Computed values

PBEsol gives the (111) surface plane of L12 Sn3U (slab thickness = 5.2 Å) (remark: not the ground state) a near-E_F spin polarization of 61.23 %.

HSE06 gives the (110) surface plane of GaZnFe4 (space group #12) (slab thickness = 14.0 Å) (remark: doubtful) a near-E_F spin polarization of -17.96 %.

HSE06 gives Mg8MnNi15 (space group R-3m) (remark: doubtful) a near-E_F spin polarization of -2.58 %.

HSE06 predicts that the (100) surface of CoPt8 (space group I4/mmm) (4.1 Å film) (remark: doubtful) has a near-E_F spin polarization of -36.83 %.

r2SCAN gives the point defect Hg_Au in AuNiPd2 (space group #123) (on 1 of 8 sublattice sites) (remark: doubtful: the average over energy may be far from the value at the Fermi level itself, and can even change the other way) a near-E_F spin polarization of -62.33 %.

PBEsol gives Fe substituting for Mo (15-fold site) in Mo4Ni3 (space group Cmmm) (1 in 16) a near-E_F spin polarization of -5.05 %, a total spin magnetic moment of the cell of 2.425 μ_B and a highest spin moment of any atom of 2.261 μ_B.

r2SCAN gives the (100) surface plane of NiCaO3 (space group #140) (slab thickness = 10.1 Å) a near-E_F spin polarization of 0.03 % and a highest spin moment of any atom of 0.670 μ_B.

LDA predicts that the (110) surface plane of ZnNi2Mn (space group #225) (slab thickness = 8.0 Å) (remark: doubtful) has a near-E_F spin polarization of -26.84 %.

HSE06 gives the (10-10) surface plane of Ga2MnMg6 (space group #189) (slab thickness = 13.9 Å) (remark: not the ground state; doubtful) a near-E_F spin polarization of -8.03 %.

GAM predicts that Co2MnSi (space group #123) (remark: doubtful: the average over energy may be far from the value at the Fermi level itself, and can even change the other way) has a near-E_F spin polarization of 39.02 %.

PBEsol predicts that the (10-11) surface of Mn3Sn2 (space group R-3m) (8.9 Å film) (remark: not the ground state; doubtful: the cells may be in different spin or electronic states, so their differences needn't come from the stated change) has a near-E_F spin polarization of 27.08 % and a highest spin moment of any atom of 2.021 μ_B.

r2SCAN gives Heusler NbCo2Al (space group Fm-3m) (remark: doubtful: the average over energy may be far from the value at the Fermi level itself, and can even change the other way) a near-E_F spin polarization of 91.32 %.

HSE06 gives the (110) surface plane of Cu2Ni3Co (space group #99) (slab thickness = 7.0 Å) (remark: doubtful) a near-E_F spin polarization of -12.54 %.

PBEsol predicts that the (111) surface plane of Ni3Rh (space group #221) (slab thickness = 8.2 Å) has a near-E_F spin polarization of -50.94 % and a highest spin moment of any atom of 0.759 μ_B.

PBEsol gives the (110) surface plane of Ni2Co6Fe (space group #71) (slab thickness = 9.3 Å) (remark: doubtful) a near-E_F spin polarization of -72.78 %.

r2SCAN+rVV10 predicts that the neutral point defect v_V (4-fold site) in Al2Mn2V3 (space group #166) (28-atom host supercell) (remark: doubtful: the cells may be in different spin or electronic states, so their differences needn't come from the stated change) has a near-E_F spin polarization of -1.64 % and a total spin magnetic moment of the cell of 10.76 μ_B.

PBEsol gives the (11-20) surface of Co2NiAl4 (space group R3m) (4.1 Å film) (remark: doubtful) a near-E_F spin polarization of -31.88 %.

PBEsol gives the neutral point defect V_Cr in Ir2FeCr (space group #25) (32-atom host supercell) (remark: doubtful) a near-E_F spin polarization of 3.46 %, a total spin magnetic moment of the cell of 0.713 μ_B and a highest spin moment of any atom of 1.786 μ_B.

rVV10 gives the point defect Te_S (site 2 of 8) in Sn2VMoS8 (space group #156) (on 1 of 32 sublattice sites) (remark: doubtful: the average over energy may be far from the value at the Fermi level itself, and can even change the other way) a near-E_F spin polarization of -5.70 %.

r2SCAN gives the (110) surface of Y2CoZn (space group P4/mmm) (7.2 Å film) a near-E_F spin polarization of -10.07 % and a highest spin moment of any atom of 1.451 μ_B.

LAK gives the neutral point defect Ti_i in TiMg7H16 (space group #225) (24-atom host supercell) (remark: doubtful) a near-E_F spin polarization of -32.27 %.

HSEsol gives the point defect Si_Pt in L12 Pt3Mn (on 1 of 24 sublattice sites) a near-E_F spin polarization of 11.25 % and a highest spin moment of any atom of 4.311 μ_B.

PBEsol gives the neutral point defect F_i in CoIrAcO6 (space group #149) (27-atom host supercell) a near-E_F spin polarization of 0.74 %, a total spin magnetic moment of the cell of 2.101 μ_B and a highest spin moment of any atom of 0.371 μ_B.

r2SCAN predicts that the point defect Cu_Ni (site 4 of 5) in Ni14MoGe (space group #123) (on 1 of 28 sublattice sites) (remark: doubtful: the average over energy may be far from the value at the Fermi level itself, and can even change the other way) has a near-E_F spin polarization of -49.73 %.